{"formula": "Ti3InN", "sg": "C2/m, monoclinic", "case": "Si_In, sublattice concentration 1/6", "xc": "DFT-PBEsol", "substitution energy [eV]": -0.9}